compound	space group	case	functional	remark	result
Zn5Cu3	P4/mmm	-	PET-OMAD-S (machine-learned potential)	doubtful: it relaxed to a cell whose proportions differ from the given one's by over 8%	volume per atom 12.7 Å3/atom
Nb7Mo	P4/mmm	-	PET-OMat-S (machine-learned potential)	-	lowest zone-center optical phonon frequency (negative if imaginary) 101.8 cm-1
CsNa2BiBr6	R3	-	PET-MAD-S 1.6 (machine-learned potential)	without LO-TO splitting	maximum zone-center phonon frequency (no LO-TO splitting) 170 cm-1
RaMgPH	P3m1	under biaxial strain of -0.5% in the (0001) plane	HSE06	-	volume per atom 22.5 Å3/atom
Cu2HgO4	I4_1/amd	-	r²SCAN	-	enthalpy of formation -0.52 eV per atom
YAgAs	P63/mmc	on the lattice of YPdAs	PBEsol	-	ρ0λ along c 10.02 10⁻¹⁶ Ω m²
Mn3ZnC	Pm-3m	under biaxial strain of -1.2% in the (110) plane	MS-B86bl	-	calculated electronic band gap 0.00 eV
Cs3KLi2P2	Pm	-	r2SCAN+D4	without LO-TO splitting	maximum zone-center phonon frequency (no LO-TO splitting) 518 cm-1